Calculated properties

compound; symmetry; theory; remark; formation energy [eV per atom]
MgCu2O3; Cmc21; AM05; doubtful; -1.11
ordered Sr0.2Ca0.8S; R-3m; DFT-PBEsol; -; -2.20
GeSn4C; P3m1; LAK; -; 0.58
In2NP; P-3m1; DFT (LDA); doubtful: it includes the strain energy of another functional's geometry; 0.29